Compound & Symmetry & Case & Method & Remark & Net spin moment of the cell [μB] & Largest spin moment on one atom [μB] \\
\hline
cubic ScAl$_3$N$_4$ & Pm-3m & V$_{N}^{0}$ (next to 4 Al and 2 Sc), supercell size: 32 atoms & HSEsol & doubtful & 0.000 & 0.000 \\
trigonal InAl$_3$N$_4$ & P3m1 & V$_{N}^{0}$ (site 3 of 4), supercell size: 32 atoms & r2SCAN & doubtful & 0.500 & 0.015 \\
orthorhombic SrCu$_2$O$_2$ & Fddd & N$_{O}$, 1 out of 12 & PBE+U & - & 1 & 0.397 \\
Ge15Si & P3m1 & neutral Ge vacancy (site 10 of 15), 48-atom cell & PBEsol & doubtful & 0.453 & 0.043 \\
tetragonal ReNCl$_4$ & I4 & Cl$_{N}^{0}$, supercell size: 24 atoms & PBE & - & 1.994 & 0.702 \\
beta-LiGaO$_2$ & - & Mn$_{Li}$, 1 out of 8 & r2SCAN & doubtful: the moment doesn't fit the electron count, so bands are partly filled on this k-mesh & 5.037 & 4.468 \\
monoclinic CsRbIn$_2$Te$_4$ & C2 & P$_{Te}$ (site 2 of 2), 1 out of 16 & PBE & - & 1 & 0.740 \\
tetragonal BN & I-4m2 & C$_{N}$, doped at 1 in 16, biaxially strained by -2% in the (001) plane & PBE & doubtful & 0.151 & 0.023 \\
monoclinic Li$_2$CaGeSO$_3$ & Cm & Sb$_{Ge}$, 1 out of 4 & r2SCAN & - & 1 & 0.205 \\
monoclinic TiGeO$_4$ & C2/c & Nb$_{Ti}$, 1 out of 4 & PBEsol & doubtful: it relaxed to a cell whose proportions differ from the given one's by over 8% & 1 & 0.232 \\
zinc-blende BeSe & F-43m & As$_{Se}$, 1 out of 27 & optB86b-vdW & doubtful & 0.248 & 0.052 \\
rhombohedral BiFeO$_3$ & R3c & Mn$_{Fe}$, 1 out of 6 & r2SCAN & - & 1 & 3.746 \\